Relaxed structures from a DFT study of these cases:
- a CuInP2S6-type monolayer of CuGaP2S6 in its polar form; the polar form is taken with its dipole pointing up
- a CuInP2S6-type monolayer of CuGaP2S6 at the transition state of uniform polarization reversal; the polar form is taken with its dipole pointing up

They can include metastable forms, forms that only their symmetry keeps from distorting, and reference structures, such as a clean host or a free molecule. Many lattices were held, and may come from another functional.

A free-standing sheet (1 Cu, 1 Ga, 2 P and 6 S atoms), relaxed in r2SCAN+rVV10 with the lattice free:
10
Lattice="5.1734 -2.9869 0 5.1734 2.9869 0 0 0 18" pbc="T T F"
S 5.217 -1.027 7.377
S 8.628 -0.942 7.377
S 6.848 1.969 7.377
P 0 0 7.881
Ga 6.898 0 8.764
P 0 0 10.078
Cu 3.449 0 10.325
S 6.773 -1.832 10.627
S 8.547 0.808 10.627
S 5.374 1.024 10.627

A free-standing sheet (1 Cu, 1 Ga, 2 P and 6 S atoms), relaxed in r2SCAN+rVV10:
10
Lattice="5.1734 -2.9869 0 5.1734 2.9869 0 0 0 18" pbc="T T F"
S 5.217 -1.027 7.378
S 8.628 -0.942 7.378
S 6.848 1.969 7.377
P 0 0 7.882
Ga 6.897 0.001 8.765
P 0 0 10.079
Cu 3.449 0 10.326
S 6.773 -1.832 10.629
S 8.547 0.807 10.629
S 5.375 1.024 10.628

A free-standing sheet (1 Cu, 1 Ga, 2 P and 6 S atoms), relaxed in r2SCAN+rVV10:
10
Lattice="5.1734 -2.9869 0 5.1734 2.9869 0 0 0 18" pbc="T T F"
S 5.172 -1.185 7.248
S 6.726 1.791 7.368
S 3.361 1.83 7.58
P 5.106 2.88 7.902
Cu 4.108 0 9
Ga 6.893 0 9
P 5.106 -2.88 10.098
S 3.361 -1.83 10.42
S 6.726 -1.791 10.632
S 5.172 1.185 10.752

A free-standing sheet (1 Cu, 1 Ga, 2 P and 6 S atoms), relaxed in r2SCAN+rVV10:
10
Lattice="5.1734 -2.9869 0 5.1734 2.9869 0 0 0 18" pbc="T T F"
S 5.216 -1.005 7.432
S 8.609 -0.955 7.433
S 6.869 1.959 7.432
P 0 0 7.906
Cu 3.448 0 9
Ga 6.898 0 9
P 0 0 10.094
S 6.869 -1.959 10.568
S 5.216 1.005 10.568
S 8.609 0.955 10.567

A free-standing sheet (1 Cu, 1 Ga, 2 P and 6 S atoms), relaxed in r2SCAN+rVV10 while held at one point of the path of reversal:
10
Lattice="5.1734 -2.9869 0 5.1734 2.9869 0 0 0 18" pbc="T T F"
S 5.171 -1.185 7.264
S 6.726 1.792 7.383
S 3.361 1.829 7.596
P 5.106 2.88 7.918
Cu 4.11 0 9.016
Ga 6.893 0.001 9.016
P 5.107 -2.88 10.113
S 3.361 -1.83 10.436
S 6.726 -1.792 10.648
S 5.172 1.184 10.767

A free-standing sheet (1 Cu, 1 Ga, 2 P and 6 S atoms), relaxed in r2SCAN+rVV10 while held at one point of the path of reversal:
10
Lattice="5.1734 -2.9869 0 5.1734 2.9869 0 0 0 18" pbc="T T F"
S 5.214 -1.001 7.434
S 8.607 -0.951 7.431
S 6.868 1.963 7.433
P 5.172 -2.985 7.906
Cu 3.47 -0.017 9
Ga 6.899 -0.001 9.001
P 5.171 -2.986 10.094
S 6.865 -1.958 10.57
S 5.211 1.005 10.566
S 8.605 0.956 10.567

A free-standing sheet (1 Cu, 1 Ga, 2 P and 6 S atoms), relaxed in PBEsol with the lattice free:
10
Lattice="5.1446 -2.9702 0 5.1446 2.9702 0 0 0 18" pbc="T T F"
S 5.171 -1.003 7.401
S 8.572 -0.961 7.401
S 6.835 1.964 7.401
P 0 0 7.902
Ga 6.859 0 8.788
P 0 0 10.104
Cu 3.43 0 10.357
S 6.746 -1.8 10.655
S 8.475 0.802 10.655
S 5.357 0.998 10.655

A free-standing sheet (1 Cu, 1 Ga, 2 P and 6 S atoms), relaxed in PBEsol:
10
Lattice="5.1446 -2.9702 0 5.1446 2.9702 0 0 0 18" pbc="T T F"
S 5.17 -1.002 7.377
S 8.572 -0.961 7.377
S 6.835 1.964 7.376
P 0 0 7.877
Ga 6.859 0.001 8.763
P 0.001 0 10.08
Cu 3.43 0 10.331
S 6.747 -1.8 10.631
S 8.475 0.801 10.631
S 5.358 0.998 10.63

A free-standing sheet (1 Cu, 1 Ga, 2 P and 6 S atoms), relaxed in PBEsol:
10
Lattice="5.1446 -2.9702 0 5.1446 2.9702 0 0 0 18" pbc="T T F"
S 5.146 -1.163 7.25
S 6.701 1.769 7.351
S 3.329 1.783 7.599
P 5.077 2.855 7.901
Cu 4.096 0 9
Ga 6.843 0 9
P 5.077 -2.855 10.099
S 3.329 -1.783 10.401
S 6.701 -1.769 10.649
S 5.146 1.163 10.75

A free-standing sheet (1 Cu, 1 Ga, 2 P and 6 S atoms), relaxed in PBEsol:
10
Lattice="5.1446 -2.9702 0 5.1446 2.9702 0 0 0 18" pbc="T T F"
S 5.168 -0.975 7.44
S 8.55 -0.977 7.44
S 6.86 1.953 7.44
P 0 0 7.904
Cu 3.429 0 9
Ga 6.859 0 9
P 0 0 10.096
S 6.86 -1.953 10.56
S 5.168 0.975 10.56
S 8.55 0.977 10.56

A free-standing sheet (1 Cu, 1 Ga, 2 P and 6 S atoms), relaxed in PBEsol while held at one point of the path of reversal:
10
Lattice="5.1446 -2.9702 0 5.1446 2.9702 0 0 0 18" pbc="T T F"
S 5.145 -1.163 7.266
S 6.701 1.77 7.367
S 3.329 1.783 7.615
P 5.077 2.855 7.916
Cu 4.098 0 9.016
Ga 6.843 0.001 9.016
P 5.078 -2.856 10.115
S 3.329 -1.783 10.417
S 6.701 -1.77 10.665
S 5.146 1.162 10.765

A free-standing sheet (1 Cu, 1 Ga, 2 P and 6 S atoms), relaxed in PBEsol while held at one point of the path of reversal:
10
Lattice="5.1446 -2.9702 0 5.1446 2.9702 0 0 0 18" pbc="T T F"
S 5.167 -0.972 7.441
S 8.549 -0.973 7.437
S 6.86 1.956 7.441
P 5.144 -2.968 7.904
Cu 3.445 -0.013 9
Ga 6.861 -0.001 9.001
P 5.142 -2.97 10.096
S 6.857 -1.952 10.563
S 5.164 0.975 10.558
S 8.546 0.977 10.56

A free-standing sheet (1 Cu, 1 Ga, 2 P and 6 S atoms), relaxed in LDA with the lattice free:
10
Lattice="5.0933 -2.9406 0 5.0933 2.9406 0 0 0 18" pbc="T T F"
S 5.094 -0.977 7.419
S 8.485 -0.981 7.419
S 6.794 1.958 7.419
P 0 0 7.906
Ga 6.791 0 8.785
P 0 0 10.097
Cu 3.396 0 10.351
S 6.686 -1.771 10.641
S 8.377 0.795 10.641
S 5.309 0.976 10.641

A free-standing sheet (1 Cu, 1 Ga, 2 P and 6 S atoms), relaxed in LDA:
10
Lattice="5.0933 -2.9406 0 5.0933 2.9406 0 0 0 18" pbc="T T F"
S 5.094 -0.976 7.394
S 8.485 -0.981 7.393
S 6.793 1.958 7.392
P 0 0 7.88
Ga 6.791 0.001 8.758
P 0 0 10.071
Cu 3.396 0 10.323
S 6.687 -1.772 10.615
S 8.378 0.795 10.614
S 5.31 0.976 10.614

A free-standing sheet (1 Cu, 1 Ga, 2 P and 6 S atoms), relaxed in LDA:
10
Lattice="5.0933 -2.9406 0 5.0933 2.9406 0 0 0 18" pbc="T T F"
S 5.094 -1.131 7.272
S 6.655 1.756 7.365
S 3.29 1.757 7.608
P 5.03 2.829 7.905
Cu 4.024 0 9
Ga 6.768 0 9
P 5.03 -2.829 10.095
S 3.29 -1.757 10.392
S 6.655 -1.756 10.635
S 5.094 1.131 10.728

A free-standing sheet (1 Cu, 1 Ga, 2 P and 6 S atoms), relaxed in LDA:
10
Lattice="5.0933 -2.9406 0 5.0933 2.9406 0 0 0 18" pbc="T T F"
S 5.107 -0.952 7.454
S 8.457 -0.982 7.454
S 6.809 1.934 7.454
P 0 0 7.908
Cu 3.397 0 9
Ga 6.791 0 9
P 0 0 10.092
S 6.809 -1.934 10.546
S 5.107 0.952 10.546
S 8.457 0.982 10.546

A free-standing sheet (1 Cu, 1 Ga, 2 P and 6 S atoms), relaxed in LDA while held at one point of the path of reversal:
10
Lattice="5.0933 -2.9406 0 5.0933 2.9406 0 0 0 18" pbc="T T F"
S 8.456 -0.979 7.452
S 5.107 -0.949 7.456
S 6.808 1.937 7.454
P 5.093 -2.939 7.908
Cu 3.406 -0.009 9.001
Ga 6.792 -0.001 9.001
P 10.185 0 10.091
S 6.806 -1.934 10.548
S 5.104 0.951 10.544
S 8.454 0.982 10.546
